First-principles data

When Cu3Sn (Pmmn) (D0a structure, axes b < c < a, in shear on (010) along [100], other stresses relaxed) is calculated with GGA-PBEsol, the shear component of the Cauchy stress at an imposed shear strain of 1.4% is 0.87 GPa, the shear component of the Cauchy stress at an imposed shear strain of 3.5% is 2.08 GPa, the shear component of the Cauchy stress at an imposed shear strain of 7% is 3.74 GPa, the shear component of the Cauchy stress at an imposed shear strain of 10.5% is 5.05 GPa, the shear component of the Cauchy stress at an imposed shear strain of 14% is 5.57 GPa and the shear component of the Cauchy stress at an imposed shear strain of 17.5% is 5.74 GPa.

We ran RPBE on Fe (Im-3m) (in shear on (110) along [001], other stresses relaxed) (remark: functionals differ widely for this metal; past the first instability in PBEsol) and found that its shear component of the Cauchy stress at an imposed shear strain of 24.5% is 15.4 GPa, its shear component of the Cauchy stress at an imposed shear strain of 28% is 15.6 GPa and its shear component of the Cauchy stress at an imposed shear strain of 31.5% is 15.2 GPa.

When CoSi<sub>2</sub> (No. 225) (fluorite structure, (111)[1-10] shear, other stress components relaxed) is calculated with r²SCAN (remark: past the first instability in r2SCAN), the shear component of the Cauchy stress at an imposed shear strain of 35% is 21.1 GPa, the shear component of the Cauchy stress at an imposed shear strain of 36.8% is 21.5 GPa, the shear component of the Cauchy stress at an imposed shear strain of 38.5% is 21.3 GPa and the shear component of the Cauchy stress at an imposed shear strain of 42% is -3.38 GPa.

When TiSi<sub>2</sub> (No. 180) (C40 structure, (11-21)[-12-1-3] shear, all other stress components relaxed) is calculated with GGA-PBEsol, the shear component of the Cauchy stress at an imposed shear strain of 21% is 15.4 GPa, the shear component of the Cauchy stress at an imposed shear strain of 24.5% is 16.5 GPa, the shear component of the Cauchy stress at an imposed shear strain of 26.8% is 16.7 GPa, the shear component of the Cauchy stress at an imposed shear strain of 28% is 16.7 GPa, the shear component of the Cauchy stress at an imposed shear strain of 29.8% is 16.3 GPa and the shear component of the Cauchy stress at an imposed shear strain of 31.5% is 15.5 GPa.

We ran RPBE on BAs (F-43m) (in shear on (001) along [100], other stresses relaxed) and found that its shear component of the Cauchy stress at an imposed shear strain of 42% is 30.7 GPa.

We ran r²SCAN on RuSi (Pm-3m) (in shear on (112) along [-1-11], other stresses relaxed) (remark: past the first instability in r2SCAN) and found that its shear component of the Cauchy stress at an imposed shear strain of 17.5% is 19.0 GPa, its shear component of the Cauchy stress at an imposed shear strain of 21% is 19.1 GPa, its shear component of the Cauchy stress at an imposed shear strain of 24.5% is 18.8 GPa and its shear component of the Cauchy stress at an imposed shear strain of 28% is 18.1 GPa.

When Ni<sub>2</sub>Si (No. 62) (Co<sub>2</sub>Si-type cell with c > a > b, [100] shear loading on (010), otherwise stress-free) is calculated with RPBE, the shear component of the Cauchy stress at an imposed shear strain of 1.4% is 0.95 GPa, the shear component of the Cauchy stress at an imposed shear strain of 3.5% is 2.34 GPa, the shear component of the Cauchy stress at an imposed shear strain of 7% is 4.27 GPa, the shear component of the Cauchy stress at an imposed shear strain of 10.5% is 5.39 GPa, the shear component of the Cauchy stress at an imposed shear strain of 14% is 5.70 GPa and the shear component of the Cauchy stress at an imposed shear strain of 17.5% is 5.86 GPa.

When CdTe (No. 216) (pure shear stress on the (001) plane in the [110] direction) is calculated with RPBE, the shear component of the Cauchy stress at an imposed shear strain of 21% is 3.20 GPa, the shear component of the Cauchy stress at an imposed shear strain of 24.5% is 3.50 GPa, the shear component of the Cauchy stress at an imposed shear strain of 26.7% is 3.59 GPa, the shear component of the Cauchy stress at an imposed shear strain of 28% is 3.58 GPa, the shear component of the Cauchy stress at an imposed shear strain of 28.9% is 3.51 GPa and the shear component of the Cauchy stress at an imposed shear strain of 29.8% is 3.32 GPa.

When SiC (No. 216) (pure shear stress on the (001) plane in the [100] direction) is calculated with GGA-PBEsol (remark: past the peak, where the crystal may have given way), the shear component of the Cauchy stress at an imposed shear strain of 36.8% is 24.8 GPa.

We ran r²SCAN on PtCoO2 (R-3m) (delafossite structure, in shear on (0001) along [01-10], other stresses relaxed) and found that its shear component of the Cauchy stress at an imposed shear strain of 21% is 19.5 GPa, its shear component of the Cauchy stress at an imposed shear strain of 24.5% is 23.1 GPa, its shear component of the Cauchy stress at an imposed shear strain of 28% is 26.7 GPa, its shear component of the Cauchy stress at an imposed shear strain of 31.5% is 30.1 GPa, its shear component of the Cauchy stress at an imposed shear strain of 35% is 32.7 GPa and its shear component of the Cauchy stress at an imposed shear strain of 36.8% is 33.4 GPa.

When VSi2 (P6222) (C40 structure, in shear on (0001) along [01-10], other stresses relaxed) is calculated with RPBE, the shear component of the Cauchy stress at an imposed shear strain of 1.4% is 1.82 GPa, the shear component of the Cauchy stress at an imposed shear strain of 3.5% is 4.54 GPa, the shear component of the Cauchy stress at an imposed shear strain of 7% is 8.98 GPa, the shear component of the Cauchy stress at an imposed shear strain of 10.5% is 13.2 GPa, the shear component of the Cauchy stress at an imposed shear strain of 14% is 17.1 GPa and the shear component of the Cauchy stress at an imposed shear strain of 17.5% is 20.1 GPa.

We ran RPBE on AlP (No. 216) (pure shear stress on the (111) plane in the [1-10] direction) and found that its shear component of the Cauchy stress at an imposed shear strain of 1.4% is 0.54 GPa, its shear component of the Cauchy stress at an imposed shear strain of 3.5% is 1.34 GPa, its shear component of the Cauchy stress at an imposed shear strain of 7% is 2.63 GPa, its shear component of the Cauchy stress at an imposed shear strain of 10.5% is 3.82 GPa, its shear component of the Cauchy stress at an imposed shear strain of 14% is 4.89 GPa and its shear component of the Cauchy stress at an imposed shear strain of 17.5% is 5.80 GPa.